First-principles data

A substitutional Ge impurity at the Al site (site 1 of 7) in monoclinic Al4Mo (space group Cm) (1 in every 24 substituted) was studied in OFR2, where its average DOS within approximately ±0.4 eV of the Fermi level equals 0.303 states/eV per atom.
tetragonal Mg4Hg3SnS6Te2 (space group I4mm) was studied in r2SCAN meta-GGA, where its average DOS within approximately ±0.4 eV of the Fermi level equals 0.140 states/eV per atom and its energy of mixing ΔE_mix (reference states: Hg2Mg2S3Te and Sn2Mg2S3Te, both in space group P4mm) equals 17.54 meV per atom.
Within HSE12s, a substitutional Zn impurity at the Pt site in monoclinic Ni2PdPtGe4 (space group Pm) (1 in every 4 substituted) is found to have an average DOS within approximately ±0.4 eV of the Fermi level of 0.236 states/eV per atom.
A neutral Sn vacancy (site 2 of 3) in triclinic Sn3Au5In6Ag (space group P1) (calculated in a cell of 30 atoms) was studied in HSE06 hybrid DFT, where its average DOS within approximately ±0.4 eV of the Fermi level equals 0.320 states/eV per atom.
Within r2SCAN meta-GGA, tetragonal Ni4YbP2 (space group P42/mnm) (remark: doubtful) is found to have an average DOS within approximately ±0.4 eV of the Fermi level of 1.734 states/eV per atom.
trigonal Ga2LaSi2 (space group P-3m1) was studied in r2SCAN meta-GGA, where its average DOS within approximately ±0.4 eV of the Fermi level equals 0.333 states/eV per atom.
A neutral Pd-on-As antisite in trigonal Pd2LaBaAs2 (space group P-3m1) (calculated in a cell of 24 atoms) was studied in r2SCAN meta-GGA, where its average DOS within approximately ±0.4 eV of the Fermi level equals 0.380 states/eV per atom.
MnFe3Ni4 (space group P2/m) was studied in BEEF-vdW, where its average DOS within approximately ±0.4 eV of the Fermi level equals 0.980 states/eV per atom, its spin polarization near the Fermi level equals -5.10 % and its largest atomic spin magnetic moment equals 2.572 μ_B.